Computed values

compound & space group & case & method & vacuum work function [eV] & measured \\
\hline
quicksilver(10-10) surface & P6₃/mmc, No. 194 & 11.0 Å thick & HISS & 4.40 & Hg (solid, R-3m): work function = 4.49 eV (83 to 234 K, photoelectric threshold) \\